Simulation summary

Q: What does r2SCAN+rVV10//rev-vdW-DF2 give for the reaction 2 Co(acac)2(g) + 9 Al(N(CH3)2)3(g) → Co2Al9(s) + 4 CH3CHCH2(g) + 19 CH3NCH2(g) + 4 C2H4(g) + 8 HCN(g) + 8 CO(g) + 47/2 H2(g) (acac: acetylacetonate) (remark: this method missed its lab check, putting depositions too far uphill)?
A: The electronic reaction energy is 63.35 eV, the reaction free energy with each gas at 1 bar (200 °C) is 15.98 eV, the reaction free energy with each gas at 1 bar (300 °C) is 7.76 eV and the reaction free energy with each gas at 1 bar (400 °C) is -0.48 eV.

Q: What does r²SCAN give for the 10 O atoms (those within 4 Å of the defect) at an O vacancy holding one H (charge +1; as H on metal; the missing O was bonded to 3 In; nearest metals In at 1.8 Å, In at 2.2 Å, In at 2.3 Å, In at 3.2 Å and In at 3.6 Å) in amorphous In-Ga-Zn oxide (In:Ga:Zn = 10:1:1) (remark: not checked against measurements; a learned potential made the glass; without the cell's charged background, about 0.2 eV higher per unit of positive charge)?
A: The mean initial-state O 1s binding-energy shift (relative to the same atoms without the defect) is 0.19 eV.

Q: What does r²SCAN give for Mn substituting for Al at the Σ5 (310)[001] symmetric tilt grain boundary in CsCl-type IrAl (substituting for Al 2.0 Å from the boundary plane, one solute atom per 0.85 nm²) (remark: not checked against measurements)?
A: The segregation energy from a substitutional site in bulk IrAl (negative if bound) is 0.20 eV.

Q: What does ωB97M-V//ωB97X-D3(BJ) give for the gas-phase dissociation Ti(NMe2)2 → Ti(NMe2) + NMe2 (remark: not checked against measurements; a ground state's spin is unsure)?
A: The bond dissociation energy at 0 K is 3.46 eV.

Q: What does DD-PBE0 on HSE06 geometries give for carbon at an interstitial site in monoclinic Ga2O3 (charge +3, spin 1/2, about Cs symmetry, nucleus: Ga with 6 O at 1.92 to 2.10 Å, 4.59 Å from the atom with the most spin) (remark: this charge is never the stable one; the isotropic part lacks core polarization)?
A: The isotropic ⁶⁹Ga hyperfine coupling a is 19.9 MHz and the axial ⁶⁹Ga hyperfine coupling b (A∥ = a + 2b) is 1.01 MHz.

Task: estimate the HSE06 result for MnP-type RhAs (r2SCAN-optimized geometry with lattice parameters b < a < c).
Answer: ballistic conductance per area (across the (001) plane) 0.406 ×10¹⁵ S/m², ballistic conductance per area (across the (100) plane) 0.265 ×10¹⁵ S/m², ballistic conductance per area (across the (010) plane) 0.361 ×10¹⁵ S/m², ballistic conductance per area (across the (110) plane) 0.345 ×10¹⁵ S/m², ballistic conductance per area (across the (101) plane) 0.345 ×10¹⁵ S/m² and ballistic conductance per area (across the (011) plane) 0.385 ×10¹⁵ S/m²

Q: What does PBE0-D3(BJ)//ωB97X-D3(BJ) give for the gas-phase abstraction Nb((CH3)3CN)(N(CH3)2)3 + H → Nb((CH3)3CN)(CH3NCH2)(N(CH3)2)2 + H2 (remark: the same calculation in ωB97M-V missed its lab check on transition metals' reaction enthalpies)?
A: The reaction enthalpy at 298 K is -58.6 kJ/mol.

Task: estimate the r2SCAN+rVV10 result for Sc in place of Al paired with Sc in place of Al at the 180° domain wall on (10-10) in wurtzite AlN (the zigzag inversion boundary IDB*, charge 0, defect at (0.333, 0.667, 0) and (-0.667, -0.333, 0) of the non-polar parent's cell, one defect per 185 Å² of wall).
Answer: shortest bond of Sc (at its best place at the wall) 2.02 Å, Bader charge of Sc (at its best place at the wall) 1.87 e, shortest bond of Sc (in its preferred domain) 2.02 Å and Bader charge of Sc (in its preferred domain) 1.87 e

Q: What does r2SCAN molecular dynamics give for a recoiling Ge atom in Ge (space group Fd-3m) (bonded to 4 Ge, 144-atom cell at 0 K, kicked along [-0.04 -0.73 1], 35° from pointing at a bonded neighbour, on a line that passes 0.6 Å from the Ge atom 4.0 Å ahead)?
A: The greatest kinetic energy of any other atom (after a recoil of 51.4 eV) is 15.1 eV.

Task: estimate the RPBE result for the Al adatom on Al/Y-terminated D019 Al3Y(10-10) (ideal bulk truncation, energetically most favorable termination) (remark: not checked against measurements).
Answer: effective formation energy (against the bulk, stoichiometric crystal at 300 °C) 0.23 eV

Task: estimate the r²SCAN result for a defect pair of an oxygen vacancy and silicon-site hafnium in low quartz (SiO2) (total spin moment of 1 μB in the +1 charge state and 0 μB in the 0 charge state) (remark: one charge is never the lowest (negative U); such values missed their lab check).
Answer: relaxation energy (charge +1, from the geometry of charge 0) 1.35 eV, Huang Rhys factor (charge +1, from the geometry of charge 0) 33, effective phonon energy (charge +1, along the +1/0 configuration coordinate) 34 meV, relaxation energy (charge 0, from the geometry of charge +1) 1.54 eV, Huang Rhys factor (charge 0, from the geometry of charge +1) 31 and effective phonon energy (charge 0, along the +1/0 configuration coordinate) 43 meV

Task: estimate the rev-vdW-DF2//r2SCAN+rVV10 result for the reaction Mo(NtBu)2(NMe2)2 → Mo(NtBu)(NMe2)2* + NtBu* (Mo(NtBu)2(NMe2)2 = bis(tert-butylimido)bis(dimethylamido)molybdenum) at a full inhibitor layer of acetic acid (bound by AcOH → C2H3O* + O* + ½ H2; 3.9 per nm²), less one molecule per cell, on clean Mo(110) surface (1.54 nm² surface unit cell) (remark: not checked against measurements; from a constrained structure, not a true saddle; the inhibitors move aside, over an unknown barrier).
Answer: transition-state energy (relative to the separated reactants) 0.83 eV, activation barrier (from the adsorbed state) 1.89 eV and shift of the transition-state energy by the inhibitor (inhibited less uninhibited surface, each at its best site) 5.03 eV

Q: What does HSE06 ΔSCF on r2SCAN+rVV10 geometries give for an N atom (bonded to 2 C, and to Al of the surface) of intact adsorbed pyridine on amorphous Al2O3 surface at a coverage of 7.2 F atoms per nm² (0.90 nm⁻² coverage) (remark: not checked against measurements; one small patch, and a learned potential made the glass; the surface is metastable, as it has a lower form)?
A: The core-level N 1s binding-energy shift (relative to N bonded to 2 C in gaseous pyridine) is 2.20 eV.

Q: What does harmonic transition-state theory on rev-vdW-DF2 give for CH3C(C)CH* + O* → CH3C(C)C* + OH* on Ru(0001) (remark: this method missed its lab check on barriers)?
A: The log10 of the forward rate constant in s⁻¹ (200 °C, per site at unit coverages) is -3.7, the log10 of the forward rate constant in s⁻¹ (300 °C, per site at unit coverages) is -0.7, the log10 of the forward rate constant in s⁻¹ (400 °C, per site at unit coverages) is 1.4 and the log10 of the backward rate constant in s⁻¹ (300 °C, per site at unit coverages) is 5.7.

Q: What does ωB97M-V//ωB97X-D3(BJ) give for ion-pair production in the gas phase (e + RuF(CO)4 → CO⁺ + RuF(CO)3⁻ + e) (remark: not checked against measurements)?
A: The thermochemical threshold energy at 0 K is 12.64 eV.

Task: estimate the HSE06 on r2SCAN geometries result for an O atom (bonded to 2 In and 2 Zn; 2.73 Å from the defect) at interstitial H (charge -1; as H on metal; nearest metals Zn at 1.7 Å, Zn at 1.7 Å, Ga at 2.2 Å, In at 2.8 Å and In at 3.0 Å) in InGaZnO4 in the amorphous state (remark: such values missed their lab check; a learned potential made the glass; usually not the lowest form at this charge; the sign means little, as η is near 1).
Answer: quadrupole coupling C_Q of ¹⁷O 2.72 MHz

Task: estimate the r2SCAN+rVV10 result for fcc Co(111).
Answer: work function 5.2 eV

Q: What does r²SCAN give for Cl-doped Σ9 (114)[1-10] symmetric tilt grain boundary of fcc Ir (solute concentration at the boundary of 1 atom/1.25 nm²) (remark: not checked against measurements; the parted cell's thin grains changed as it relaxed)?
A: The free-surface segregation energy from a substitutional site in bulk Ir (negative if bound) (solute left where the cleavage finds it) is -4.95 eV.

Q: What does B2GP-PLYP-D3(BJ)//ωB97X-D3(BJ) give for the gas-phase reaction e + CH2(SiH3)2 → CH2SiH3⁺ + SiH3⁻ + e (ion-pair formation, rearranged cation) (parent molecule: 1,3-disilapropane) (remark: not checked against measurements)?
A: The thermochemical threshold energy at 0 K is 9.34 eV.

Task: estimate the transition-state theory on r2SCAN+rVV10 (no better than guessing on published processes) result for the initial uptake of MoO2Cl2 after the inhibitor (dimethylamino)trimethylsilane (100 Pa; a layer with a one-molecule gap in each cell wherever it stays) on pair of bare Mo(110) and, as its reference, amorphous SiO2 with 4.1 OH/nm² (10 Pa precursor partial pressure) (remark: this method missed its lab check on sticking probabilities; first steps on ideal surfaces, not a film's selectivity; one patch of a glass that a learned potential made; the slab has a lower form; this approach missed its lab check on selectivity; uptake on Mo(110) may be too high).
Answer: log10 of the uptake rate on Mo(110) over that on SiO2 (250 °C) 6.9

Q: What does r²SCAN give for diffusion of the As interstitial or interstitialcy along the Σ13 (510)[001] symmetric tilt grain boundary in diamond-cubic Si (q = 0) (remark: not checked against measurements)?
A: The migration barrier (along [001]) is 1.28 eV, the migration barrier (along [1-50]) is 1.47 eV, the migration barrier in the easiest direction minus the bulk's is 1.12 eV and the migration barrier in the easiest direction minus the bulk's, plus the segregation energy is -1.12 eV.

Q: What does DD-RSH-CAM give for Er on Mo's site in 2H-MoS2 (space group P63/mmc)?
A: The distance from the Er atom to its nearest neighbour, S (charge -1) is 2.56 Å, the displacement of the Er atom from the lattice site (charge -1) is 0.02 Å, the distance from the Er atom to its nearest neighbour, S (charge -2) is 2.56 Å, the displacement of the Er atom from the lattice site (charge -2) is 0.01 Å, the distance from the Er atom to its nearest neighbour, S (charge -3) is 2.57 Å and the displacement of the Er atom from the lattice site (charge -3) is 0.01 Å.

Q: What does r²SCAN give for an O atom (neighbours Zn at 1.86 Å (which has 4 O), Zn at 1.91 Å (4 O), Zn at 1.98 Å (4 O); 3.08 Å from the defect) at an O vacancy holding one H (charge +1; as H on metal; the missing O was bonded to 1 In and 3 Zn; nearest metals Zn at 1.9 Å, In at 2.1 Å, Zn at 2.3 Å, Zn at 2.8 Å and Zn at 3.2 Å) in amorphous In-Zn-O with In:Zn = 1:3 (remark: such values missed their lab check; a learned potential made the glass)?
A: The quadrupole coupling C_Q of ¹⁷O is -4.06 MHz and the field-gradient asymmetry η is 0.77.

Task: estimate the r²SCAN result for a Ga atom (neighbours O at 1.83, 1.84 and 1.84 Å; H at 1.68 Å; nearest metal Zn at 3.01 Å; 1.68 Å from the defect) at an O vacancy holding one H (charge -1; as H on metal; the missing O was bonded to 2 Ga and 1 Zn; nearest metals Zn at 1.6 Å, Ga at 1.8 Å, Zn at 3.0 Å, Ga at 3.2 Å and Zn at 3.3 Å) in amorphous Ga-Zn-O with Ga:Zn = 1:2 (remark: such values missed their lab check; a learned potential made the glass; metals trap two of the electrons, and in HSE06 such forms are almost never as stable as charge +1).
Answer: quadrupole coupling C_Q of ⁷¹Ga 14.3 MHz and field-gradient asymmetry η 0.39

Q: What does r2SCAN+rVV10 with HSE06 band edges give for hydrogen at an interstitial site in wurtzite CdS (Δμi = 0 for all elements, relative to the elemental phases) (remark: not checked against measurements)?
A: The formation energy with Fermi level in mid gap is 0.54 eV and the most stable charge with Fermi level in mid gap is 1 e.

Q: What does r2SCAN+rVV10 give for the reaction Si-O + HBr → Si-Br + H-O of one molecule with one Si-O bond in organosilicate glass (SiCOH) with one methyl group to each Si (modelled as Si22C22O33H66) (at one 1.63 Å bond picked as typical, with the attacked Si bonded to 3 O and 1 C, and the leaving O to 2 Si at an angle of 148° to the bond) (remark: not checked against measurements; the glass is a bond-switching model)?
A: The energy of the molecule beside the bond before it reacts (relative to the free gas and the empty glass) is -0.25 eV.

Task: estimate the r2SCAN+rVV10 result for RuO4 on hydroxyl-covered wurtzite ZnO (10-10) with μ1-OH, bridging OH and H2O densities of 3.0, 3.0 and 3.0 nm⁻², respectively (not dissociated, surface concentration 0.75E14 cm-2) (remark: not checked against measurements).
Answer: adsorption energy (negative if bound) -0.63 eV

Task: estimate the r²SCAN result for oxygen vacancy with incorporated nitrogen near the interface between amorphous Al2O3 and the amorphous InGaZnO4 beneath it (distance from interface 1 into the amorphous InGaZnO4: 2.4 Å) (remark: one site in one model; a nearby site is lower; a lower state of another sort isn't counted; a lower structure may be missing; includes a wider rearrangement of the stack; its depth differs with its charge; not checked against measurements).
Answer: passivation reaction energy (negative if exothermic) exchanging atoms with N2 molecules (Fermi level at mid-gap of amorphous InGaZnO4) 2.06 eV and passivation reaction energy (negative if exothermic) from NH3, releasing 3/2 H2 (Fermi level at mid-gap of amorphous InGaZnO4) 3.05 eV

Task: estimate the LDA result for perovskite SrTiO3 (stress-free, space group I4/mcm, pseudocubic axes a ≤ b ≤ c, single domain at 0 K and fixed strain) (remark: the same calculation in r2SCAN+rVV10 missed its lab check; functionals disagree on whether it's polar; the soft mode is very sensitive to the pseudopotentials; omits the quantum motion that keeps real SrTiO3 non-polar).
Answer: mean static permittivity 650, static permittivity along a 730, static permittivity along b 730 and static permittivity along c 500

Task: estimate the transition-state theory on r2SCAN+rVV10 result for tricarbonyl(trimethylenemethane)ruthenium adsorbed on a full inhibitor layer of 1-hexyne (bound by BuCCH → C6H9* + ½ H2; 6.1 per nm²), less one molecule per cell, on clean Cu(111) surface (at a gas pressure of 10 Pa, in a 1.48 nm² simulation cell) (remark: not checked against measurements; with estimated vibrations).
Answer: log10 of the equilibrium fractional coverage by the intact molecule, ignoring reactions (250 °C) -9.8

Q: What does B2GP-PLYP-D3(BJ)//ωB97X-D3(BJ) give for the gas-phase dissociative electron attachment e⁻ + Se(NH2)(NEtMe) → Se(NEtMe) + NH2⁻ (remark: not checked against measurements)?
A: The thermochemical threshold energy at 0 K is 1.47 eV.

Task: estimate the ωB97M-V//ωB97X-D3(BJ) result for the gas-phase dissociation SeCl(NHMe)⁻ (in loosely held pieces) → Se(NHMe)⁻ + Cl (remark: not checked against measurements).
Answer: dissociation energy at 0 K 3.07 eV